DFT results

La on Hf's site in HfO2 (Pca21) (charge +1, spin 1, about C1 symmetry, nucleus: O with 1 O at 2.08 Å, 2 Hf at 2.10 to 2.11 Å and 1 La at 2.31 Å, 5.23 Å from the atom with the most spin) was studied in r2SCAN on HSE06 geometries (remark: a lower, rearranged state exists; the defect's images may have set the spin's place; the electron may be partly the host's own), where its quadrupole coupling eQVzz/h of ¹⁷O equals -8.02 MHz and its net spin on the atom (in its Voronoi cell) equals 0.492 electrons.

An interstitial molybdenum atom in sapphire (Al2O3) (charge +1, spin 1/2, about Ci symmetry, nucleus: O with 4 Al at 1.87 to 2.17 Å and 1 Mo at 2.12 Å, 2.12 Å from the atom with the most spin, mean of 2 alike) was studied in r2SCAN on HSE06 geometries, where its quadrupole coupling eQVzz/h of ¹⁷O equals -1.13 MHz and its net spin on the atom (in its Voronoi cell) equals 0.045 electrons.

Within r2SCAN on HSE06 geometries, Al on Zr's site next to interstitial H in HfZrO4 (Pc) (polar orthorhombic phase, Hf and Zr in alternate (001) planes, charge +1, spin 1/2, about C1 symmetry, nucleus: O with 2 Zr at 2.09 to 2.21 Å, 1 Hf at 2.19 Å and 1 O at 2.28 Å, 2.28 Å from the atom with the most spin) (remark: a lower, rearranged state exists) is found to have a quadrupole coupling eQVzz/h of ¹⁷O of -4.52 MHz and a net spin on the atom (in its Voronoi cell) of 0.341 electrons.

An iron–hydrogen defect pair (Fe_Ga–H_i) in β-Ga2O3 (charge 0, spin 2, on the Ga site with 6 O at a mean 2.00 Å, about C1 symmetry, nucleus: O with 3 Ga at 1.84 to 2.03 Å and 1 Fe at 2.17 Å, 2.17 Å from the atom with the most spin) was studied in r2SCAN on HSE06 geometries (remark: the sign means little, as η is near 1), where its quadrupole coupling eQVzz/h of ¹⁷O equals 3.10 MHz.